Calculated properties

| Compound | Symmetry | Functional | Remark | Enthalpy of formation [eV atom⁻¹] |
|---|---|---|---|---|
| Ag3SiTe4 | Pmn21, No. 31 | HSE06 | doubtful: it includes the strain energy of another functional's geometry | -0.13 |
| MnPt3Sb8 | R-3 | r²SCAN | not the ground state; doubtful: it includes the strain energy of another functional's geometry | -0.40 |
| gallium aluminum nitride Ga4Al3N7 | Imm2, No. 44 | PET-OMAD-S (machine-learned potential) | - | -0.98 |
| ZrTaSn2Se8 | P2/m | rVV10 | - | -0.63 |
| Mg2Ta2O7 | P-1 | HSE06 | - | -2.97 |
| Ti-Fe-Ir compound Ti3FeIr2 | P4/mmm, No. 123 | LDA | doubtful: it includes the strain energy of another functional's geometry | -0.75 |
| AsCu4La4P3 | Imm2, No. 44 | BEEF-vdW | doubtful: it includes the strain energy of another functional's geometry | -0.97 |
| Al-Co-Ni compound Al12Co2Ni | C2/m, No. 12 | PET-OMat-S (machine-learned potential) | - | -0.21 |
| AlCa4GaIr2Rh2 | C2, No. 5 | r²SCAN-L | doubtful: it includes the strain energy of another functional's geometry | -0.66 |
| IrFe6Ru2 | Immm | PBEsol | doubtful | 0.06 |
| Ba4GaGe7 | P-6m2 | vdW-DF-C09 | doubtful: it includes the strain energy of another functional's geometry | -0.61 |
| GeP2PbPt10 | I4/mmm, No. 139 | HSE06 | - | -0.41 |
| Rb4Al3InBi4H4 | P3m1 | MACE-MPA-0 (machine-learned potential) | - | -0.25 |
| MoSe2Te10Ti4W | Cm, No. 8 | r²SCAN+rVV10 | - | -0.56 |
| CdSTe2Zn2 | P3m1, No. 156 | SevenNet-0 (machine-learned potential) | - | -0.55 |
| Cd4Mg2S2Se3Te | C2, No. 5 | LDA | - | -0.75 |